A Pt atom occupying a Zn lattice site in ZnInGaO4 (indium gallium zinc oxide) (R3m, #160) (modeled as ordered, 1 x 10^20 defects per cm^3 of charge +2 and 2 unpaired spins, ignoring phonon scattering by free carriers, mean over all directions) was studied in HSE06 (partly with r2SCAN force constants) + T-matrix and Boltzmann transport (remark: the same calculation in r2SCAN missed its lab check on dopants that give free carriers; the defect's scattering is probably a little low; leaves out scattering by the defect's spin or reorientation; the real, disordered material conducts heat much less well; probably a little high, from the phonon mesh), where its reduction of the lattice thermal conductivity at 300 K equals 39 % and its added thermal resistivity at 300 K equals 25 m K/kW.
As on a lattice site in Ge (germanium) (N_defect = 1e20 cm^-3, charge state +1, free-carrier scattering omitted) was studied in r2SCAN + T-matrix and Boltzmann transport (remark: this method missed its lab check on dopants that give free carriers), where its reduction of the lattice thermal conductivity at 300 K equals 4.2 % and its added thermal resistivity at 300 K equals 0.72 m K/kW.
Within PBEsol (partly with r2SCAN force constants) + T-matrix and Boltzmann transport, Ge on Al's site in wurtzite AlN (P63mc) (charge +1, no free-carrier scattering, 1e20 defects/cm³, averaged over directions) (remark: the same calculation in r2SCAN missed its lab check on dopants that give free carriers; the defect's scattering is probably a little low) is found to have a reduction of the lattice thermal conductivity at 300 K of 45 % and an added thermal resistivity at 300 K of 2.6 m K/kW.
B on Hf's site in monoclinic HfO2 (P21/c) (charge -1, B relaxed off the site, like an interstitial beside a vacancy, no free-carrier scattering, 1e20 defects/cm³, averaged over directions) was studied in HSE06 (partly with r2SCAN force constants) + T-matrix and Boltzmann transport (remark: the same calculation in r2SCAN missed its lab check on dopants that give free carriers; the defect's scattering is probably a little low; the host's anharmonic force constants fit less well than usual), where its reduction of the lattice thermal conductivity at 300 K equals 25 % and its added thermal resistivity at 300 K equals 25 m K/kW.